According to r2SCAN shifted to the HSE06 gap, barium aluminum borate difluoride (BaAl(BO3)F2) [P63/m] has an ordinary-ray index of refraction at a wavelength of 589 nm of 1.64 and a n (E ∥ c, λ = 589 nm) of 1.61.
According to r2SCAN shifted to the HSE06 gap, CsCa(N3)3·H2O [P-1] has a refractive index at 589 nm at 20° to the c axis of 1.50, a n(589 nm) at 43° from the a axis of 1.63 and a 589 nm refractive index along an indicatrix axis inclined at 32° to b of 2.19.
According to r2SCAN shifted to the HSE06 gap, O8 P2 Pu1 Ra1 [C2/c] has a refractive index at 589 nm nearly normal to the bc plane of 1.83, a b-axis refractive index at 589 nm of 1.89 and a refractive index at 589 nm at 5° to the c axis of 1.89.
According to r2SCAN+rVV10 shifted to the HSE06 gap, Ba1 Cu1 Se3 Y1 [P21/m] has a n(589 nm) at 24° from the a axis of 2.62, a b-axis refractive index at 589 nm of 2.74 and a refractive index at 589 nm at 40° to the c axis of 2.78.
According to r2SCAN+U+rVV10 shifted to the HSE06 gap, KAgFe2Br8 [P-3] has an ordinary-ray index of refraction at a wavelength of 589 nm of 2.30 and a n (E ∥ c, λ = 589 nm) of 2.23.
According to r2SCAN+U shifted to the HSE06 gap, Ca3 Co1 O12 Se4 [I41/a] has an ordinary-ray index of refraction at a wavelength of 589 nm of 1.77 and a n (E ∥ c, λ = 589 nm) of 1.76.
At the r2SCAN shifted to the HSE06 gap + SOC level, F8 K1 Np1 [P4/nmm] shows an ordinary-ray index of refraction at a wavelength of 589 nm of 1.98 and a n (E ∥ c, λ = 589 nm) of 1.99.
According to r2SCAN+U+rVV10 shifted to the HSE06 gap, Br6 Fe1 Rb2 Sn1 [Immm] has a refractive index at 589 nm for light polarized along a of 2.22, a b-axis refractive index at 589 nm of 2.21 and a n (E ∥ c, λ = 589 nm) of 2.19.
At the r2SCAN shifted to the HSE06 gap level, Ag1 F6 K1 Pt1 [P-31c] shows an ordinary-ray index of refraction at a wavelength of 589 nm of 1.76 and a n (E ∥ c, λ = 589 nm) of 1.71.
At the r2SCAN shifted to the HSE06 gap level, Br1 P7 Sr2 [P21/m] shows a refractive index at 589 nm at 21° to the c axis of 2.83, a n(589 nm) at 26° from the a axis of 2.94 and a b-axis refractive index at 589 nm of 2.97.
According to r2SCAN+rVV10 shifted to the HSE06 gap, C6H18N2O6S2Zn [C2/c] has a n(589 nm) at 7° from the a axis of 1.58, a b-axis refractive index at 589 nm of 1.61 and a RI at 589 nm (close to the ab-plane normal) of 1.61.
According to r2SCAN+U shifted to the HSE06 gap, Bi1 Na1 Ni1 O4 [Imma] has a refractive index at 589 nm for light polarized along a of 2.05, a b-axis refractive index at 589 nm of 2.17 and a n (E ∥ c, λ = 589 nm) of 2.26.
According to r2SCAN shifted to the HSE06 gap + SOC, S4 Se2 W3 [P3m1] has an ordinary-ray index of refraction at a wavelength of 589 nm of 4.39 and a n (E ∥ c, λ = 589 nm) of 3.03.
At the r2SCAN+rVV10 shifted to the HSE06 gap level, CsTiSeS2 [P-1] shows a 589 nm refractive index along an indicatrix axis inclined at 28° to b of 2.44, a refractive index at 589 nm at 53° to the c axis of 2.73 and a n(589 nm) at 25° from the a axis of 3.71.
At the r2SCAN+rVV10 shifted to the HSE06 gap level, CuC10N2H6I4Br2 [P-1] shows a refractive index at 589 nm at 46° to the c axis of 1.87, a 589 nm refractive index along an indicatrix axis inclined at 28° to b of 1.95 and a n(589 nm) at 37° from the a axis of 2.32.
At the r2SCAN+rVV10 shifted to the HSE06 gap level, Au1 Cs1 O1 [I4/mmm] shows an ordinary-ray index of refraction at a wavelength of 589 nm of 2.17 and a n (E ∥ c, λ = 589 nm) of 1.97.
According to r2SCAN+rVV10 shifted to the HSE06 gap, C7H13N5 [P-1] has a 589 nm refractive index along an indicatrix axis inclined at 28° to b of 1.58, a refractive index at 589 nm at 14° to the c axis of 1.71 and a n(589 nm) at 26° from the a axis of 1.72.
According to r2SCAN shifted to the HSE06 gap, Ba1 O8 Os1 P2 [C2/m] has a refractive index at 589 nm at 6° to the c axis of 1.88, a n(589 nm) at 25° from the a axis of 1.93 and a 589 nm refractive index along an indicatrix axis inclined at 22° to b of 1.97.
At the r2SCAN+rVV10 shifted to the HSE06 gap level, As1 Cd1 Li1 S4 [I-4] shows an ordinary-ray index of refraction at a wavelength of 589 nm of 2.33 and a n (E ∥ c, λ = 589 nm) of 2.23.
At the r2SCAN+rVV10 shifted to the HSE06 gap level, C30H16Cl2CuN4O4 [P-1] shows a n(589 nm) at 44° from the a axis of 1.67, a refractive index at 589 nm at 30° to the c axis of 2.16 and a 589 nm refractive index along an indicatrix axis inclined at 22° to b of 2.52.
According to r2SCAN+rVV10 shifted to the HSE06 gap, C3H5N9O3 [P21] has a n(589 nm) at 27° from the a axis of 1.67, a refractive index at 589 nm at 15° to the c axis of 1.78 and a b-axis refractive index at 589 nm of 1.82.
At the r2SCAN+U shifted to the HSE06 gap level, B1 Mg1 O4 Ti1 [Pmc21] shows a refractive index at 589 nm for light polarized along a of 1.85, a b-axis refractive index at 589 nm of 1.90 and a n (E ∥ c, λ = 589 nm) of 1.84.
At the r2SCAN+rVV10 shifted to the HSE06 gap level, Cs2SCl4 [I4/mmm] shows an ordinary-ray index of refraction at a wavelength of 589 nm of 2.01 and a n (E ∥ c, λ = 589 nm) of 1.58.
According to r2SCAN shifted to the HSE06 gap, Ba2 Bi1 O6 Y1 [R-3] has an ordinary-ray index of refraction at a wavelength of 589 nm of 2.07 and a n (E ∥ c, λ = 589 nm) of 2.05.
According to r2SCAN+U+rVV10 shifted to the HSE06 gap, Cs4MnSbCl12 [P4/mmm] has an ordinary-ray index of refraction at a wavelength of 589 nm of 1.92 and a n (E ∥ c, λ = 589 nm) of 2.04.
According to r2SCAN+rVV10 shifted to the HSE06 gap, As1 Au1 F7 [P21/c] has a refractive index at 589 nm normal to the bc plane of 1.50, a b-axis refractive index at 589 nm of 1.59 and a n (E ∥ c, λ = 589 nm) of 2.10.
According to r2SCAN+rVV10 shifted to the HSE06 gap, Ga1 La1 Se3 [C2/m] has a refractive index at 589 nm at 26° to the c axis of 2.91, a b-axis refractive index at 589 nm of 3.04 and a n(589 nm) at 26° from the a axis of 3.10.
According to r2SCAN+rVV10 shifted to the HSE06 gap, Cu1 K3 P2 S7 [P21/c] has a RI at 589 nm (close to the ab-plane normal) of 2.10, a n(589 nm) at 8° from the a axis of 2.19 and a b-axis refractive index at 589 nm of 2.23.
According to r2SCAN shifted to the HSE06 gap, Au1 Co1 S2 [P63/mmc] has an ordinary-ray index of refraction at a wavelength of 589 nm of 3.77 and a n (E ∥ c, λ = 589 nm) of 4.02.
At the r2SCAN+rVV10 shifted to the HSE06 gap level, Li1 Pb1 Rb1 S2 [C2/m] shows a refractive index at 589 nm at 42° to the c axis of 2.30, a b-axis refractive index at 589 nm of 2.37 and a n(589 nm) at 39° from the a axis of 2.39.
According to r2SCAN+rVV10 shifted to the HSE06 gap, C6H7N5O4S [P-1] has a refractive index at 589 nm nearly normal to the bc plane of 1.51, a 589 nm refractive index along an indicatrix axis inclined at 44° to b of 1.81 and a refractive index at 589 nm at 31° to the c axis of 1.94.
At the r2SCAN shifted to the HSE06 gap level, Bi1 F8 K2 [C2/m] shows a b-axis refractive index at 589 nm of 1.42, a refractive index at 589 nm at 47° to the c axis of 1.44 and a n(589 nm) at 32° from the a axis of 1.59.